DFT results

We ran r2SCAN meta-GGA on tetragonal YNi15Sb4 in P4/m, No. 83 and found that its calculated band gap is 0.0 eV.

When Ti8Sn15MoO48 in Cmm2 is calculated with HSE06 hybrid DFT, the calculated band gap is 1.6 eV.

We ran r2SCAN meta-GGA on Ti3N2 in R-3c and found that its density is 5.12 g/cm³, its energy above competing phases is 55 meV/atom, its cohesive energy is 6.35 eV/atom and its states at Fermi level is 0.39 per eV per atom.

We ran r²SCAN+U+rVV10 on triclinic CuCrO4 in P-1, No. 2 (remark: the magnetic order is undecided) and found that its largest atomic moment is 0.70 μB, its magnetisation is 0.14 T and its lead of parallel spins over the best other order is 0.0 meV per magnetic atom.

We ran r²SCAN+U on triclinic Ba4AgMo5O20 in P-1, No. 2 and found that its shear modulus is 21 GPa and its Young's modulus is 56 GPa.

When rhombohedral MgZnO2 in R-3m, No. 166 is calculated with the study of doping limits (r²SCAN, against HSE06's band edges), the p-type doping limit above the valence-band top is 0.54 eV and the n-type doping limit below the conduction-band bottom is 0.65 eV.

We ran r2SCAN meta-GGA on orthorhombic K2Pd3Se4 in Fmmm, No. 69 and found that its net moment is 0.0 μB per atom.

We ran r²SCAN+rVV10 on cubic BaMg3HgTe5 in P2_13, No. 198 and found that its net moment is 0.0 μB per atom.